compound	symmetry	functional	remark	total magnetic moment per atom [μB/atom]
Sr3La5Al8O24	No. 221	DFT-r2SCAN	the magnetic order is undecided	0.07
KInGe4Se6S4	No. 5	r²SCAN+rVV10	-	0.00
NaLaSe2	No. 141	r²SCAN+rVV10	-	0.00
AuWSbO6	No. 20	r²SCAN+U	-	0.00
Ge4SiS6	No. 9	r²SCAN+rVV10	-	0.00
CsNi3In4	No. 166	r²SCAN+rVV10	-	0.00
Pb2InTe2I	No. 63	DFT-r2SCAN	-	0.00
Ta2Nb2W3As2	No. 139	DFT-r2SCAN	-	0.00
GaSn2Sb	No. 122	r²SCAN+rVV10	-	0.00
Ga2O3 (gallia)	No. 206	DFT-r2SCAN	-	0.00
Li4MgZr3N6	No. 8	DFT-r2SCAN	-	0.00
BaSb2Te4	No. 186	r²SCAN+rVV10	-	0.00
WCr	Pm-3m	DFT-r2SCAN	the magnetic order is undecided	0.03
Tl15Sr16AuBr32Cl16	No. 3	r²SCAN+rVV10	-	0.00
Th2Ta	No. 140	DFT-r2SCAN	-	0.00
spinel magnesium chromite	-	DFT-r2SCAN	-	0.00